First-principles data

| Compound | Space group | System | Method | Remark | Result |
|---|---|---|---|---|---|
| reaction SiH2Cl2(g) + SiHCl3(g) → SiH2ClSiCl3(g) + HCl(g) | - | - | r²SCAN-D4//ωB97X-D3(BJ) | not checked against measurements | ΔrH(298 K) 95.9 kJ mol⁻¹ |
| fifth intermediate in the aqueous cleavage of the Si-N bond of Si(SiH3)(NH2)2-NHSiH3 (a cluster model of silicon-rich nitride) by HF | - | 3 further explicit waters, etchant at 1 mol/L, associative path; at this point: adduct | ωB97M-V/SMD//B3LYP-D4 | - | Wiberg bond index of the Si–N bond to the leaving group 0.39; IAO net charge q(Si) of the central atom 1.47 e; IAO partial charge of the leaving nitrogen atom -0.92 e |
| polar orthorhombic (Pca21) ZrO2 with Y on 12.5% of the cation sites, Ti on 6.25% of the cation sites and compensating vacancies on 3.12% of the O sites | - | stress-free, one quasi-random Zr26Y4Ti2O62 cell | r²SCAN+rVV10 | not checked against measurements; the polar phase is strongly distorted | bulk modulus (Voigt–Reuss–Hill average) 205 GPa; Hill average of the shear modulus, μH 88 GPa |
| reaction MoCl(NH2)(g) + e⁻ → Mo(NH2)⁻(g) + Cl(g) | - | - | ωB97M-V//ωB97X-D3(BJ) | not checked against measurements | thermodynamic threshold energy at 0 K 3.84 eV |
| adsorbed antimony cluster of 5 atoms on clean distorted cubic TaN(100) | - | lowest form found, unreacted with the surface | DFT-PBEsol | the same calculation in r2SCAN+rVV10 missed its lab check; a larger cell may hold a lower, longer shape; a soft, vacancy-free slab, unlike the real crystal | Eb/n relative to isolated adatoms (positive = attractive) 0.31 eV; energy cost of splitting off one atom as an isolated adatom 0.03 eV; average energy per atom needed to remove all atoms of the cluster from the surface to vacuum as free atoms 3.56 eV; energy required to break up into separate 3- and 2-atom clusters on the surface 0.20 eV |
| a-In–Ga–Zn–O with cation ratio In:Ga:Zn = 4:2:3 | - | In atom (bonded to 5 O at 2.04 to 2.20 Å), defect-free, quenched sample 3 | HSE06 on r²SCAN geometries | such values missed their lab check, which had only other elements; a learned potential made the glass | ¹¹⁵In NMR quadrupolar coupling parameter C_Q -213 MHz |
| Σ5 (210)[001] symmetric tilt grain boundary in diamond-cubic Ge | - | - | hybrid DFT (HSE06) | from thin grains and few k-points, so it can be tenths of an eV off | theoretical Eg 0.81 eV; highest occupied level relative to the bulk VBM -0.10 eV; E_LUL − E_CBM,bulk 0.00 eV |
| α-Al2O3 | R-3c | Ga on Al's site, charge -1, spin 1/2, about C3 symmetry | DD-PBE0 on HSE06 geometries | this charge is never the stable one | total spin population on the Al atoms 0.03 electrons; total spin population on the Ga atoms 0.45 electrons; total spin population on the O atoms 0.53 electrons |
| oxygen vacancy near the a-HfO2/a-InGa3Zn2O8 interface | - | 5.5 Å into the amorphous HfO2 from interface 2, total charge 0, reaction: the O vacancy + H2 → 2 H on its cations | DFT (r2SCAN) | one path at one site in one model; the start was held apart, and is no minimum; the H2 is bound to the site; may include a change elsewhere in the stack; more than one step, with one saddle converged; a lower spin state wasn't relaxed; not checked against measurements | barrier for the forward reaction 0.22 eV |
| B-Ta2O5 | C2/c, No. 15 | tantalum-site bismuth | DD-RSH-CAM | spin-orbit coupling matters here, and is left out; the carriers may be the host's own; a charge may not be stable | (2+/+) thermodynamic transition level above the valence band edge 0.80 eV; (2+/+) thermodynamic transition level below the conduction band edge 4.85 eV |
| H-terminated Si(100)-(2×1), one H per surface dimer atom | - | reaction Si-H* + Mo(PhEt)2 → Si-Mo(PhEt)(PhEt·H)* (Mo(PhEt)2 = bis(ethylbenzene)molybdenum), 1.18 nm² cell, gas at 10 Pa | transition-state theory on rev-vdW-DF2//r²SCAN+rVV10 | this method missed its lab check on sticking probabilities; a lower path may exist; an electron probably moves on adsorption; crowded by its periodic images; the saddle may be that of another motion | Arrhenius Ea of the reaction from the adsorbed state at 250 °C 1.37 eV; log10 k_fwd (k_fwd in s⁻¹, adsorbed reactant) at 250 °C -0.9 |
| gas-phase ion-pair formation e⁻ + SiBr(NMe2)2 → Si(NMe2)2⁺ + Br⁻ + e⁻ | - | - | PBE0-D3(BJ)//ωB97X-D3(BJ) | not checked against measurements | thermodynamic threshold energy at 0 K 6.49 eV |
| Ru(0001) surface with a 1/4 ML p(2×2) oxygen adlayer in hcp hollow sites | - | surface Ru atom (bonded to 9 Ru, and to Br of the adsorbate; 1.2 Å below the adsorbate-free surface's top heavy atom; one of 2 alike) beside intact adsorbed HfBr4, coverage 0.99 per nm² | r²SCAN on r²SCAN+rVV10 geometries | partly dissociated, with a bond stretched by over 18%; a bond of the surface opens | net Bader charge of the ruthenium atom in the ground state 0.06 e; Bader charge on Ru in the core-hole state, including the charge of the hole -0.22 e; spread of the Ru 3d5/2 initial-state shifts across like atoms (highest minus lowest) 0.09 eV |
| a-InGaZnO4 (low density, 4.75 g/cc) | - | O atom (neighbours Ga at 1.84 Å (which has 4 O), Zn at 1.88 Å (3 O), Ga at 1.98 Å (3 O); 3.1 Å from the defect) at an O vacancy (charge 0; the missing O was bonded to 1 Ga and 2 Zn; nearest metals Ga at 1.5 Å, Zn at 1.7 Å, Zn at 2.8 Å, In at 3.1 Å and Ga at 3.6 Å) | r²SCAN ΔSCF | not checked against measurements; a learned potential made the glass | O 1s chemical shift in binding energy, referenced to the average of all O sites in the defect-free film 0.66 eV |
| β-ZrF4(100) slab | - | ligand transfer F* + HI → I* + HF, which hands I to a top Zr atom (originally bonded to 6 F), 1.54 nm² cell | rev-vdW-DF2//r²SCAN+rVV10 | r2SCAN+rVV10 missed its lab check on barriers; a lower path may exist | intrinsic activation energy (relative to the adsorbed reactant) 0.62 eV; saddle-point energy relative to the separated reactants 0.19 eV; Ea,rev (from the adsorbed products) 0.15 eV; overall energy barrier, desorption included (largest energy rise from any state to any later state) 0.84 eV |
| *Si2H6 → *SiH3SiH2 + *H on Rh(111) predosed with silicon to 9.9 atoms nm⁻² | - | 1.01 nm² cell | RPBE//rev-vdW-DF2 | the reactant is unbound in this method, so this means little | reaction barrier measured from the adsorbed reactant 0.25 eV |